DFT results

1. amorphous sp²-bonded BN, reaction B-N + H2 → B-H + H-N of one molecule with one B-N bond, at one 1.44 Å bond picked as typical, with the attacked B bonded to 3 N, and the leaving N to 3 B at angles of 110° and 119° to the bond, in the product: r2SCAN+rVV10 (remark: the glass is a bond-switching model) distance between the attacked B and the leaving N 2.53 Å, interatomic distance from the attacked B center to the attacking H of the reacting molecule 1.18 Å, H(attacking)–H(transferred) distance 2.03 Å, N(leaving)–H(transferred) distance 1.02 Å
2. amorphous SiBCN with 8% H (modelled as Si28B24N54C8H10), reaction B-N + H2O → B-OH + H-N of one molecule with one B-N bond, at one 1.49 Å bond picked as typical, with the attacked B bonded to 2 N and 1 C, and the leaving N to 1 B and 2 Si at angles of 104° and 129° to the bond, with the molecule beside it, before it reacts: r2SCAN+rVV10 (remark: the glass is a bond-switching model) distance between the attacked B and the leaving N 1.49 Å, B(attacked)–O(molecule) distance 3.91 Å, separation between the incoming molecule's O and the transferred H 0.97 Å, N(leaving)–H(transferred) distance 3.33 Å